{"compound": "NiCoMn", "space_group": "P3m1", "system": "-1.5% (0001) biaxial strain", "method": "DFT-PBEsol", "theoretical band gap [eV]": 0.00}
{"compound": "Si3Ge", "space_group": "P-4m2", "method": "HSE06+SOC", "theoretical band gap [eV]": 0.91}
{"compound": "FeB (iron monoboride)", "space_group": "Pnma", "method": "WC", "theoretical band gap [eV]": 0.00, "experiment": "band gap 0 eV (a metal, no gap)"}
{"compound": "zinc-blende GaP", "space_group": "F-43m", "method": "PBE0", "theoretical band gap [eV]": 3.02, "experiment": "band gap 2.3 eV (zinc-blende, indirect)"}
{"compound": "Hg2PbP2", "space_group": "Cmcm", "method": "DFT-PBEsol", "theoretical band gap [eV]": 0.00}
{"compound": "MgSiS3", "system": "sheet", "method": "DFT-HSE06", "theoretical band gap [eV]": 0.00}
{"compound": "HgZnPI", "space_group": "Pmm2", "system": "+2% biaxial strain in the (001) plane, other dimensions held", "method": "HSE06@PBE", "theoretical band gap [eV]": 2.00}
{"compound": "2H-gallium(II) sulfide", "method": "r2SCAN+D4", "theoretical band gap [eV]": 1.92, "experiment": "band gap 2.4 eV (approximate)"}